With hybrid DFT (HSE06), we obtain for a neutral As vacancy (V(As)) (site 4 of 4) in HgGa₄As₄S (Cm) (30-atom cell) a calculated widest DOS gap near the Fermi level EF of 0.628 eV and a calculated HOMO-LUMO energy gap ΔEHL of 0.000 eV.
Calculations on In₆GaAs₇ (I-4m2) with hybrid DFT (HSE06) yield a calculated widest DOS gap near the Fermi level EF of 0.415 eV and a calculated HOMO-LUMO energy gap ΔEHL of 0.415 eV.